* β-lithium orthotantalate, Ru(Ta) defect, 1 in 4: PBEsol substitution energy E_sub 7.30 eV
* Al5IrRh4 (space group P4/mmm), neutral H(i) defect, 40-atom cell, from the pure elements: PBEsol formation energy E_f 1.23 eV
* C5MoTiZr3 (space group Cm), neutral V(C) defect (site 5 of 5), 30-atom cell: HSEsol density of electronic states g(E) within roughly 0.4 eV on either side of the Fermi level 0.169 states/eV per atom
* Mg5P8 (space group C2/m): HISS calculated largest energy gap near the Fermi level 1.583 eV, calculated HOMO-LUMO gap 1.583 eV
* MgLa2RhO6 (space group P21/c), (010) surface, 11.2 Å film: HSE06 calculated band gap 1.42 eV
* Fe4PdNi5 (space group Pmmm), (110) surface, 8.2 Å film: LDA density of electronic states g(E) within roughly 0.2 eV on either side of the Fermi level 1.001 states/eV per atom, spin polarisation of the electronic states near the Fermi level -59.73 %, maximum local spin moment 2.849 Bohr magnetons
* ordered ZrSe0.5Te1.5 (space group Pm), two-dimensional crystal, 2 layers: MS1 calculated band gap 0.00 eV
* bismuth oxysulfide (space group Pnnm): HISS calculated minimum vertical band gap 2.502 eV
* B3V (space group R-3m), neutral v(B) defect (4-fold site), 32-atom cell: r²SCAN density of electronic states g(E) within roughly 0.4 eV on either side of the Fermi level 0.296 states/eV per atom
* B3Nb2 (space group Cmcm): optB88-vdW density of electronic states g(E) within roughly 0.4 eV on either side of the Fermi level 0.291 states/eV per atom
* gamma2-Al8Mn5 (space group R3m), Cr(Al) defect (next to 9 Al and 3 Mn), 1 in 16: HSE06 (remark: doubtful) substitution energy E_sub -0.35 eV
* SSb2Y3 (space group P-3m1): LDA density of electronic states g(E) within roughly 0.2 eV on either side of the Fermi level 0.301 states/eV per atom